Q: What does r2SCAN+rVV10 give for Ca$_{3}$Au in Pnma, orthorhombic?
A: The reflectance difference between polarizations at 1550 nm is 3 points.

Q: What does DFT (r2SCAN) give for Rb$_{3}$Ga$_{2}$As$_{2}$ in Immm, orthorhombic (wavelength: 1550, thickness: 10)?
A: The reflectance difference between polarizations at 1550 nm is 31 points.